First-principles data

SrAg2Al [Cmcm] | PET-OMat-S (machine-learned potential) | shear modulus (VRH average) 14.62 GPa | VRH-averaged elastic modulus E 38.76 GPa | max. Γ phonon freq. (computed cell) 250.9 1/cm | VRH Poisson's ratio 0.325 | longitudinal wave speed cL in a polycrystal 3.155 km s⁻¹ | vt (polycrystal) 1.605 km s⁻¹
Cr6SnGe [#164], 2 + 2 superlattice | MGGAC | N(E) within ~0.4 eV of EF 0.874 states/eV per atom
HfZrIr3Ni3 [#47], 2 + 2 superlattice | r²SCAN | theoretical density 14.93 g/cc | mean nearest-neighbour distance 2.693 Å | a 3.862 Å | lattice parameter b 3.888 Å | length of lattice vector c 15.14 Å | mean Hf–neighbor distance (12 nearest neighbors) 2.712 Å
RhSn2 [#64] | LDA (remark: doubtful: it includes the strain energy of another functional's geometry) | enthalpy of formation -0.47 eV per atom
MgCdSc4O2 [R-3m], 1 + 1 superlattice | r²SCAN | N(E) within ~0.4 eV of EF 0.581 states/eV per atom
NbS2H, sheet, two layers, parallel, S over H | r2SCAN+D3(BJ) | adhesion energy between the two layers 0.401 J m⁻²
Ir2Ni4Al2C [#123] | TPSS (remark: doubtful: it includes the strain energy of another functional's geometry) | enthalpy of formation -0.35 eV per atom
VRu2Zn [#225] | RPA@PBEsol (remark: doubtful: it includes the strain energy of another functional's geometry) | enthalpy of formation -0.23 eV per atom
Pd2Pt2CoNi [#99], 1 + 1 superlattice | GGA-PBEsol | enthalpy of formation -0.04 eV per atom
Ca4Pt4ZnCd [#59], 2 + 2 superlattice | HSE | enthalpy of formation -0.91 eV per atom
TaCo4Cu [#216] | v2-sregTM (remark: doubtful) | power reflection coefficient at 589 nm 57.13 % | RI at 589 nm 3.191 | extinction coefficient k at 589 nm 3.495 | RI at 193 nm 0.892 | extinction coefficient k at 193 nm 2.353
GeSe2 [#122] | PET-MAD-S 1.6 (machine-learned potential) | elastic modulus C44 23.19 GPa | VRH Poisson's ratio 0.225 | longitudinal wave speed cL in a polycrystal 2.978 km s⁻¹ | vt (polycrystal) 1.773 km s⁻¹ | θD from the mean sound velocity 192.3 K
CdTi2Si [#166] | LDA | power reflection coefficient at 589 nm 51.78 % | RI at 589 nm 2.965 | extinction coefficient k at 589 nm 2.979 | RI at 193 nm 0.823 | extinction coefficient k at 193 nm 1.972
MgSnO3 [#63] | GGA-PBEsol | median of the optical transition energies 8.511 eV
TaNbCr3Co [#13], 2 + 2 superlattice | GGA-PBEsol | theoretical density 10.31 g/cc | mean nearest-neighbour distance 2.509 Å | a 4.904 Å | lattice parameter b 9.445 Å | length of lattice vector c 8.185 Å | angle β between the conventional lattice vectors a and c 123.8 deg
Hf4C [#221] | HSE | calculated electronic band gap 0.00 eV